Calculated properties

Task: estimate the rev-vdW-DF2 result for dissociative splitting of N2(ads) to 2 N(ads) over Al-terminated RuAl (100) (remark: this method missed its lab check).
Answer: activation energy from the adsorbed reactant 1.01 eV and energy of the activated complex relative to the reactant in the gas phase 0.29 eV

Q: What does rev-vdW-DF2//r2SCAN+rVV10 give for the reaction [C4H10O3P]* + HfI4 → I* + [C4H10O3P]HfI3* at a full inhibitor layer of butylphosphonic acid (bound by BuPO3H2 → PC4H10O3* + ½ H2; 5.7 per nm²), less one molecule per cell, on Ru(0001) (clean surface) (1.57 nm² surface unit cell) (remark: not checked against measurements; a chelated product may be lower; the reference layer relaxed to a lower form)?
A: The ΔE_rxn (separated reactants → adsorbed products) is -1.49 eV.

Q: What does BEEF-vdW on rescaled rev-vdW-DF2 geometries give for N out-diffusion at Al-terminated Al3Ta(110) (1.4 at./nm² of N, subsurface-to-surface migration between the most stable sites, starting depth up to 2.15 Å) (remark: not checked against measurements; a lower route may have been missed)?
A: The overall classical barrier height (ZPE excluded) is 0.73 eV.

Task: estimate the harmonic transition-state theory on rev-vdW-DF2 result for NH2N(a) → NHN(a) + H(a) on the Rh(111) facet (remark: this method missed its lab check on barriers).
Answer: decadic logarithm of the forward rate coefficient in s⁻¹ at 200 °C 2.0, decadic logarithm of the forward rate coefficient in s⁻¹ at 300 °C 3.9, decadic logarithm of the forward rate coefficient in s⁻¹ at 400 °C 5.3 and log10 k_b (s⁻¹ per site, unit coverages) at 300 °C 4.2

Q: What does PBEsol give for polar orthorhombic (Pca21) ZrO2 with Ce on 6.25% of the cation sites ((001) film at -1% biaxial strain, one quasi-random Zr30Ce2O64 cell, uniform polarization reversal with the polar and spacer layers swapping roles) (remark: not checked against measurements)?
A: The activation barrier for ferroelectric switching is 31.0 meV per formula unit, the ΔE between final and initial polarization states, E_final − E_initial, with dopants kept on their original sites is 0.0 meV per formula unit and the half of the polarisation reversal 2P_s along the c-axis is 54.4 μC cm⁻².

Q: What does B2GP-PLYP-D3(BJ)//ωB97X-D3(BJ) give for the gas-phase dissociation ZrCl3(OMe) → ZrCl2(OMe) + Cl (remark: not checked against measurements)?
A: The D_0 is 5.04 eV.

Q: What does optB86b-vdW on r2SCAN geometries give for Ag on Ta's site in Ta4N5 [I4/m] (remark: not checked against measurements)?
A: The dissolution energy of Ag with elemental bulk Ag and Ta as reference states is 5.39 eV.

Task: estimate the PBEsol ΔSCF on r2SCAN+rVV10 geometries result for a surface O atom (bonded to 3 Hf, and to Si of the adsorbate; 1.2 Å below the adsorbate-free surface's top heavy atom) beside intact adsorbed Si2H6 on hydroxylated (-111) face of monoclinic-phase HfO2 bearing 2.3 terminal and 2.3 bridging OH groups per square nanometer (adsorbed at a surface density of 0.76 × 10¹⁴ per cm²) (remark: its lab check passed, but had no case like this).
Answer: binding energy E_b of the oxygen 1s level with respect to the vacuum level of the surface without adsorbates (calibrated to one measured line) 536.11 eV and O 1s core-level shift with respect to the substrate line 0.77 eV

Task: estimate the ωB97M-V//ωB97X-D3(BJ) result for the gas-phase dissociation GeH2(NHMe2)⁺ → GeH(NHMe2) + H⁺ (remark: not checked against measurements).
Answer: ΔE_diss(0 K) 9.40 eV

Q: What does a collision-limit estimate on ωB97M-V//PBE0-D3(BJ) give for the gas-phase reaction SbCl2(NHtBu) → SbCl2 + NHtBu (remark: not checked against measurements)?
A: The upper limit of log10 k∞ (k∞ in s⁻¹) at 200 °C is -9.2, the upper limit of log10 k∞ (k∞ in s⁻¹) at 300 °C is -4.1 and the upper limit of log10 k∞ (k∞ in s⁻¹) at 400 °C is -0.5.

Q: What does ωB97M-V with measured sublimation enthalpies give for the reaction MoO2Cl2(g) + H2O(g) → Mo(s) + 3/2 O2(g) + 2 HCl(g) (remark: this method missed its lab check)?
A: The ΔH_298K for the reaction is 6.22 eV.

Q: What does PBEsol give for scandium rhodium boride (Sc3Rh5B2) [P4/mbm, tetragonal] (after r2SCAN structural relaxation)?
A: The (ρ₀λ)_a, constant mean free path is 26.2 ×10⁻¹⁶ Ω m², the c-axis ρ₀λ figure of merit in the constant-mean-free-path approximation is 9.99 ×10⁻¹⁶ Ω m² and the resistivity times electron mean free path (same λ for all states, from the directional mean of the conductivity) is 17.0 ×10⁻¹⁶ Ω m².